We ran RPBE//r2SCAN+rVV10 on the reaction O-H* + CrCp2 → O-Cr(C5H5)* + CpH (first ligand exchange) on α-cristobalite SiO2(101) with 4.9 single silanols per nm² (1.63 nm² cell) (remark: not checked against measurements) and found that its E_ads before reaction (negative = bound) is 0.22 eV, its reaction energy from separated reactants to separated products is 0.92 eV, its reaction energy for the lowest-energy site found, between separated reactants and separated products is 0.57 eV, its reaction energy to the adsorbed product state, referenced to the separated reactants, before desorption is 0.71 eV and its desorption energy of the gaseous product is 0.21 eV.

When the reaction Mo(PhEt)2* → Mo(PhEt)* + PhEt* on Mo(110) precovered with 4.6 NH per nm² (1.75 nm² cell, PhEt: ethylbenzene) is calculated with harmonic transition-state theory on optB88-vdW//rev-vdW-DF2 (remark: the same calculation in rev-vdW-DF2 missed its lab check on clean surfaces' barriers; the path may rise further; any barrier to entering the layer is left out; only an estimate, as no saddle converged; may be too fast, as any rise to the separated fragments isn't counted), the log10 of the reactive sticking probability at 300 °C, assuming no blocking by the layer is -3.5.

We ran PBEsol (partly with r2SCAN force constants) + T-matrix and Boltzmann transport on an As substitutional on O (As_{O}) in cassiterite (tin dioxide) (q = +3, As relaxed off-site to a vacancy–interstitial-like geometry, no electron–phonon scattering, defect density 1e20 cm⁻³) (remark: the same calculation in r2SCAN missed its lab check on dopants that give free carriers) and found that its mean rate of pure mass-difference scattering of phonons by defects at 1.5 THz is 0.27 ns⁻¹, its mean rate of pure mass-difference scattering of phonons by defects at 2 THz is 1.1 ns⁻¹, its mean rate of pure mass-difference scattering of phonons by defects at 3 THz is 21 ns⁻¹, its mean rate of pure mass-difference scattering of phonons by defects at 4 THz is 16 ns⁻¹, its mean rate of pure mass-difference scattering of phonons by defects at 6 THz is 14 ns⁻¹ and its mean rate of pure mass-difference scattering of phonons by defects at 8 THz is 35 ns⁻¹.

We ran DFT (r2SCAN) on rock salt-type GaN:Li,Hf (8.33% Li, 16.7% Hf, relative to all cations) (σ = 0, single SQS configuration, Ga36Hf8Li4N48) (remark: not checked against measurements) and found that its a lattice parameter is 4.310 Å.

When Zn2SnO4 (P4122) with Sb on 25% of the Sn sites (3.1×10²¹ cm⁻³) (periodic array of neutral dopants, at the undoped r2SCAN lattice) is calculated with DFT (r2SCAN) (remark: the same calculation in HSE06 missed its lab check), the optical effective mass change with SOC relative to the value without SOC (undoped host, rigid bands, equal electron count) is 0.0 %.

When an O atom (bonded to 2 Si at 1.65 to 1.66 Å with an angle of 131°; 0.7 Å from the defect's centre; 3.3 Å into the amorphous Si2N2O from the interface) at an N vacancy (charge 0; spin moment 1 μB; 2.7 Å into the amorphous Si2N2O from the interface) in a stack of Si2N2O on Si(001) is calculated with PBEsol ΔSCF on HSE06 geometries (remark: atoms' shifts narrowly missed their lab check; one small model of the interface; the mean of any spin-split line; atoms move off their sites), the oxygen 1s binding energy minus its average over the interior of the amorphous Si2N2O lacking the defect is 0.03 eV.

We ran r2SCAN with HSE06 band edges on interstitial Co (Co_{i}) in rhombohedral Pb2ZrTiO6 (PZT 50/50) (space group R3m, rhombohedral) (under the most favourable growth conditions for the dopant, Δμ_Co = 0 eV relative to the elemental phase) (remark: a lower state may be missing; not checked against measurements) and found that its defect formation energy ΔH_D,q (q = +5, E_F = E_V) is -5.39 eV, its defect formation energy ΔH_D,q (q = +4, E_F = E_V) is -4.80 eV, its defect formation energy ΔH_D,q (q = +3, E_F = E_V) is -4.26 eV, its defect formation energy ΔH_D,q (q = +2, E_F = E_V) is -2.87 eV, its defect formation energy ΔH_D,q (q = +1, E_F = E_V) is -0.49 eV and its defect formation energy ΔH_D,q (q = 0, E_F = E_V) is 2.58 eV.

We ran DFT (PBEsol) on a single Co atom adsorbed on a pseudomorphic Pt bilayer on Ir(111) (remark: not checked against measurements; the added element's arrangement is assumed) and found that its minimum activation energy for surface diffusion by hopping is 0.189 eV.